Calculated properties

Calculations on the gas-phase reaction [Sr(NEt2)2]2 → 2 Sr(NEt2)2 with a collision-limit estimate on ωB97M(2)//PBE0-D3(BJ) (remark: not checked against measurements) yield a maximum possible log10 k∞ at 200 °C, k∞ in s⁻¹ of -4.8, a maximum possible log10 k∞ at 300 °C, k∞ in s⁻¹ of -0.3 and a maximum possible log10 k∞ at 400 °C, k∞ in s⁻¹ of 2.9. Calculations on the etch step (*C)3Si• + F2(g) → (*C)3SiF + F(g) (the dangling bond taking F from F2) on 4H-SiC(0001) surface with each topmost Si atom terminated by one H atom (0.98 nm² cell) with HSE06-D3(BJ)//r2SCAN+rVV10 (remark: not checked against measurements; on the hexagonally stacked one of this polytype's two terraces; other bonds change too) yield a ΔE (separated reactants → separated products) of -5.04 eV, a ΔE (separated reactants → adsorbed products) of -7.17 eV and an E_des of the gaseous product of 2.13 eV.